rock-salt BaS (Fm-3m) by GLLB-SC => theoretical energy gap 4.45 eV [lab value: band gap 3.78 eV (rock salt, indirect)]
SnNa3 (I4/mmm), (100) slab, thickness t = 7.2 Å by r²SCAN+SOC => theoretical energy gap 0.00 eV
W3Nb (Cmmm), (010) slab, thickness t = 6.7 Å by PBE (remark: doubtful) => electronic DOS in a window of about ±0.2 eV centered on the Fermi energy 0.911 states/eV per atom
Nb3TaPN3 (Pm), neutral antisite phosphorus on the nitrogen sublattice (P_N) (site 1 of 3), periodic cell with 32 atoms by r2SCAN (remark: doubtful: the average over energy may be far from the value at the Fermi level itself, and can even change the other way) => electronic DOS in a window of about ±0.4 eV centered on the Fermi energy 0.129 states/eV per atom